DFT results

r2SCAN predicts that the Σ43 (761)[-111] symmetric tilt grain boundary in fcc Rh (remark: a lower structure may exist; may depend on the cell's size) has a nearest-neighbour Rh–Rh spacing (minimum) of 2.45 angstrom.
DD-r2SCAN predicts that the complex formed by a nitrogen atom occupying an oxygen lattice site and interstitial hydrogen in hexagonal lanthanum oxide (lowest-energy configuration for each charge state) (remark: the pair may not be bound; not checked against measurements) has a relaxation volume in charge state -2 with the Fermi level at the valence band maximum of 7.8 Å³, a trace of the relaxation volume tensor for q = -2, EF at the CBM of 6.8 Å³, a strain derivative of the defect formation energy, dE_f/dε, for biaxial tension in the (001) plane, q = -2, EF at the VBM of -129 meV/% and a strain coefficient of the formation energy for uniaxial stress along [100], tension positive, charge state q = -2, EF = VBM of -25 meV/%.
r2SCAN gives GaN (wurtzite), Sr content 8.33% and Zr content 8.33% of cation sites (fully relaxed, one Ga40Sr4Zr4N48 SQS, uniform switching through the layered hexagonal (P6_3/mmc) structure) (remark: the same calculation in r2SCAN+rVV10 missed its lab check; real films switch at far lower fields) an intrinsic Ec from the steepest slope of the path (forward) of 33.3 MV/cm and an intrinsic switching field from the maximum slope of the energy path, backward of 30.0 MV/cm.
LAK on r2SCAN geometries gives an H atom (of a hydroxyl; nearest O at 0.998 and 1.64 Å; its O has Zn at 1.91 Å (which has 3 O), In at 2.11 Å (6 O), Zn at 2.40 Å (5 O)) at interstitial H (charge -1; as a hydroxyl; nearest metals Zn at 2.2 Å, Zn at 2.4 Å, In at 2.8 Å, Ga at 2.9 Å and Zn at 3.1 Å) in non-crystalline InGaZnO4 (remark: such values missed their lab check, which had only other elements; a learned potential made the glass; metals trap two of the electrons, and in HSE06 such forms are almost never as stable as charge +1; includes a lasting rearrangement of the glass) a ²H quadrupole coupling constant C_Q of 0.195 MHz and an asymmetry parameter η of the electric field gradient tensor of 0.10.
r2SCAN+rVV10 predicts that a 3-atom Zn cluster on Ru(0001) (lowest form found, unreacted with the surface) (remark: this method missed its lab check; the program warned about an electronic state) has a cluster binding energy per atom vs. separated adatoms on the surface (positive = bound) of 0.06 eV, a single-atom removal energy, referenced to an isolated adatom on the surface of 0.17 eV, an energy per metal atom referenced to the bulk phase of the metal of -0.45 eV and an average energy per atom needed to remove all atoms of the cluster from the surface to vacuum as free atoms of 2.13 eV.
rev-vdW-DF2 gives adsorbed Al(CH3)I2 on Al-terminated Al3Ti(110) (remark: some starts fell apart, so it may be short-lived) a d_min(Al–Ti), adsorbate Al to surface Ti of 2.76 angstrom, a shortest Al-Al bond length at the adsorbate/surface interface of 2.95 angstrom, a d_min(I–Al), adsorbate I to surface Al of 2.71 angstrom, an intramolecular Al–C bond length of the adsorbed species of 1.99 angstrom, an intramolecular C–H bond length of the adsorbed species of 1.10 angstrom and an intramolecular Al–I bond length of the adsorbed species of 2.92 angstrom.
r2SCAN+rVV10 predicts that one H2O molecule in carbon-bridged OSG (SiCOH) with bridging CH2:O = 1:3 (model Si32C16O48H32) (most favorable site in one cell, center to nearest glass atom 2.19 Å before insertion, shortest contact after insertion 1.96 Å for H–O, no thermal motion) (remark: the glass is a bond-switching model) has a 7th highest harmonic vibrational wavenumber of the guest in the rigid glass of 160 cm-1, a 8th highest harmonic vibrational wavenumber of the guest in the rigid glass of 140 cm-1 and a 9th highest harmonic vibrational wavenumber of the guest in the rigid glass of 120 cm-1.
binary-encounter-Bethe (BEB) theory on Hartree-Fock orbitals with an ωB97M-V threshold predicts that gaseous BH2(NEtMe) (name: (ethylmethylamino)borane) (remark: not checked against measurements) has a kiz (Maxwellian, Te = 2 eV) of 2.2e-16 m³/s, a kiz (Maxwellian, Te = 3 eV) of 1.9e-15 m³/s, a kiz (Maxwellian, Te = 5 eV) of 1.4e-14 m³/s and a kiz (Maxwellian, Te = 10 eV) of 7.9e-14 m³/s.